Computed values

compound; symmetry; system; method; remark; atomic volume [Å³ per atom]
Ti2NbV2Fe; C2/m; -4.5% biaxial strain in the (100) plane; r2SCAN+rVV10; -; 14
Cd2SeTe; I-42d; -; LDA; -; 30
TiZnLu2O6; R-3, No. 148; -; r²SCAN; -; 12
AuNiTi2; P4mm, No. 99; (100) biaxial strain, ε = -2.4%; GGA-PBEsol; -; 15
CdSrO2; Pnma, No. 62; -; r²SCAN; -; 15
Co3ZrB; Pm-3m, No. 221; -; HSE06; -; 11
Be2SSe; P-4m2; -; CHGNet 0.3.0 (machine-learned potential); -; 16
Cs3RbPd2Te4; C2; at 1 GPa; rev-vdW-DF2; -; 37
SnCo2La2Si; P4mm, No. 99; -; r2SCAN+rVV10; -; 22
Zn2Li2RbCsO4; C222, No. 21; uniaxial strain ε = -2% along [001]; GGA-PBEsol; -; 14
Sn3SeS2; C2/m; -; r2SCAN+SOC; -; 25
bismuth selenochloride; P2_1/m, No. 11; -; rVV10; -; 30
AuAgZr; I4mm, No. 107; -; AM05; -; 18
SnHfS2Te2; P3m1, No. 156; -; rVV10; -; 28
CrWCl5F; P1; -; GGA-PBEsol; not the ground state; 20
Sn3Zn4GeN8; P1, No. 1; -; GGA-PBEsol; -; 13